single palladium atom on the (10-10) face of ruthenium | DFT-PBEsol | distance to the nearest Ru atom (at its lowest site): 2.62 Å | height above the clean surface's outermost atom (at its lowest site): 1.57 Å | Bader charge (at its lowest site): -0.17 e | magnitude of its Hirshfeld spin moment (at its lowest site): 0.00 μB
HZO (Pc), Mg–H complex (Mg_Hf–H_i), N↑ − N↓ equivalent to 1 μB at q = 0 and 0 μB at q = -1, higher-lying local minimum at q = -1 | DFT (r2SCAN) (remark: one charge is never the lowest (negative U); from an extrapolated curve; such barriers missed their lab check, and real ones can be far lower) | Marcus capture barrier (electron capture at charge 0): 2.46 eV
protonolysis reaction Al(CH3)2(OH)(g) + H2O(g) → Al(CH3)(OH)2(g) + CH4(g) | transition-state theory with Eckart tunneling on ωB97M-V//ωB97X-D3(BJ) (remark: this method missed its lab check on rates; overstated, as the saddle lies below the reactants) | log10 of the rate constant in cm³ molecule⁻¹ s⁻¹ (100 °C, high-pressure limit): -13.2 | log10 of the rate constant in cm³ molecule⁻¹ s⁻¹ (200 °C, high-pressure limit): -13.2 | log10 of the rate constant in cm³ molecule⁻¹ s⁻¹ (300 °C, high-pressure limit): -13.2 | log10 of the rate constant in cm³ molecule⁻¹ s⁻¹ (400 °C, high-pressure limit): -13.2
amorphous ternary oxide containing indium and gallium in a mole ratio of 3 to 1, O atom (of a hydroxyl; neighbours Ga at 2.11 Å (which has 6 O), In at 2.27 Å (6 O), In at 2.57 Å (6 O); H at 0.974 Å; 0.97 Å from the defect) at interstitial H (charge +1; as a hydroxyl; nearest metals Ga at 2.4 Å, In at 2.6 Å, In at 2.7 Å, In at 2.8 Å and In at 3.1 Å), broadening of 1 eV, energy axis shifted so the ZnO peak matches experiment | r2SCAN with half a core hole (remark: such values missed their lab check; a learned potential made the glass) | onset of the O K-edge absorption (where the cross-section reaches 0.25 Mb): 533.45 eV | centroid of the O K-edge absorption (over 528 to 548 eV): 540.08 eV | peak energy of the O K-edge absorption (1st of 3 peaks): 536.8 eV | peak energy of the O K-edge absorption (2nd of 3 peaks): 541.5 eV | peak energy of the O K-edge absorption (3rd of 3 peaks): 544.7 eV
silicon (Fd-3m), ordered B-for-Si substitution (1 per 32 Si sites), charge-neutral Si31B cell with I-43m symmetry | DFT (r2SCAN) (remark: good to about 1 Å³) | volume change per B atom (from the pure host): -18.0 Å³
a single Mg adatom on monolayer MoSe2 | rev-vdW-DF2 (remark: the same calculation in r2SCAN+rVV10 missed its lab check on barriers) | hopping diffusion barrier in the easiest direction: 0.053 eV
hydroxyl-covered β-Ga2O3(010) slab with 5.8 terminal and 5.8 bridging OH per nm² of surface, Cl atom (in Cl3Zr; bonded to Zr; one of 2 alike) of the adsorbed product of the step O-H* + ZrCl4 → O-ZrCl3* + HCl, surface coverage 0.73 nm⁻² | PBEsol ΔSCF on r2SCAN+rVV10 geometries (remark: not checked against measurements; the product may have lower forms) | core-level Cl 2p3/2 binding-energy shift (relative to Cl bonded to Zr in gaseous ZrCl4): -2.74 eV
bare Ta(110) slab, C atom (in C2H5Ga; bonded to 3 H and C) of reacted GaEt3 (split into C2H5Ga (on Ta), C2H5 (on Ta), C2H4 (on Ta) and H (on Ta)), surface coverage 0.81 nm⁻² | r2SCAN ΔSCF on r2SCAN+rVV10 geometries (remark: not checked against measurements; other products may be lower; the hole is probably overscreened in this small cell; a charge-transfer final state, so the main line may lie higher) | core-level C 1s binding-energy shift (relative to C bonded to 3 H and C in gaseous GaEt3, after adding the adsorbate-free surface's work function): -0.57 eV | final-state (screening) part of the C 1s shift (relative to C bonded to 3 H and C in gaseous GaEt3, after adding the adsorbate-free surface's work function): -1.70 eV
(100) surface of Si0.5Ge0.5, reconstructed p(2×2) with buckled dimers and initially bare, after adsorbing 3.3 O per square nanometre, removal of one surface atom as Si(g), in-plane supercell area: 1.23 nm2 | rev-vdW-DF2//r2SCAN+rVV10 (remark: not checked against measurements; a rebuilt layer, which a real surface needn't reach; an upper bound; one random arrangement of the alloy) | removal energy (at the easiest site found, with any ligands taken from the surface): 6.36 eV
IrAl (Pm-3m), vacancy-mediated Mo diffusion, Ir-site substitutional–vacancy pair, vacancy also on the Ir site | DFT (r2SCAN) (remark: a structure wasn't relaxed in its final electronic state) | Bader charge of Mo (in the lowest state): -1.77 e | magnetic moment of Mo (in the lowest state): 0 μB | relaxation volume (in the lowest state): -3.3 Å³ | shortest Mo-Al distance (in the lowest state): 2.56 Å | shortest Mo-Ir distance (in the lowest state): 3.05 Å
dissociative attachment process e + ZrCl3(NiPr2) → Cl⁻ + ZrCl2(NiPr2) in the gas phase | ωB97M-V//ωB97X-D3(BJ) (remark: not checked against measurements) | thermochemical threshold energy at 0 K: 1.52 eV
GeSe with an amorphous structure, reaction Ge-Se + CH3OH → Ge-OCH3 + H-Se of one molecule with one Ge-Se bond, minimum over the sampled bonds of this type | PBE0-D3(BJ) on r2SCAN+rVV10 geometries (remark: barely checked against measurements; a learned potential made the glass; probably about 0.2 eV too low, to judge by coupled cluster on molecules; a higher saddle may lie on the way) | transition-state energy (relative to the free gas and the empty glass): 0.54 eV
unsupported (010) nanosheet comprising 6 cationic layers of orthorhombic Pca21-HfO2, polar axis c, 2×1 cell, bare, doped with 2 Al for Hf and 1 O vacancy per 53 Å² cell, dopants in the second cation layer at the face with the higher vacuum level before doping | LDA on r2SCAN+rVV10 geometries (remark: the same calculation in r2SCAN+rVV10 missed its lab check; the doped film is only metastable with the dopants in the middle) | segregation energy from the film's middle (negative if favorable): -0.083 eV per Al
amorphous ternary oxide containing indium and zinc in a mole ratio of 1 to 5, O atom (bonded to 1 In and 3 Zn; 3.43 Å from the defect) at an O vacancy holding one H (charge +1; as H on metal; the missing O was bonded to 2 In and 1 Zn; nearest metals Zn at 2.0 Å, In at 2.1 Å, In at 2.5 Å, Zn at 2.8 Å and Zn at 3.2 Å) | DFT (r2SCAN) (remark: such values missed their lab check; a learned potential made the glass) | quadrupole coupling C_Q of ¹⁷O: -2.95 MHz | field-gradient asymmetry η: 0.22
MgZnSe2 (P-4m2), interstitial Pt, an ordered alloy | r2SCAN+rVV10 with HSE06 band edges (remark: a lower state may be missing; a charge may not be stable) | zero phonon line (electron capture at charge +1): 2.28 eV | relaxation energy (electron capture at charge +1): 0.74 eV | emission width at 300 K (electron capture at charge +1): 0.47 eV
amorphous ternary oxide containing gallium and zinc in a mole ratio of 1 to 1, Ga atom (neighbours O at 1.86, 1.86, 1.88 and 2.04 Å; H at 1.77 Å; nearest metal Ga at 2.79 Å; 1.77 Å from the defect) at an O vacancy holding two H (charge +2; as one H on metal and a hydroxyl; the missing O was bonded to 2 Ga and 1 Zn; nearest metals Ga at 1.7 Å, Ga at 1.9 Å, Zn at 2.3 Å, Zn at 2.7 Å and Ga at 3.4 Å) | LAK ΔSCF on r2SCAN geometries (remark: not checked against measurements; a learned potential made the glass; without the cell's charged background, about 0.2 eV higher per unit of positive charge) | core-level Ga 2p binding-energy shift (relative to its element's mean in the defect-free film): 0.42 eV